{"compound": "InGaZnO4 (amorphous, quench rate = 270 K/ps)", "system": "In atom (neighbours O at 2.06, 2.07, 2.28, 2.29 and 2.40 Å; nearest metal Ga at 3.21 Å; 1.85 Å from the defect) at an O vacancy (charge +2; the missing O was bonded to 1 In, 1 Ga and 1 Zn; nearest metals In at 1.9 Å, Zn at 2.0 Å, Ga at 2.5 Å, Ga at 3.1 Å and Ga at 3.3 Å)", "method": "HSE06 ΔSCF on r2SCAN geometries", "remark": "not checked against measurements; a learned potential made the glass; without the cell's charged background, about 0.2 eV higher per unit of positive charge", "EB(In 3d) − ⟨EB(In 3d, defect-free film)⟩ [eV]": 0.39}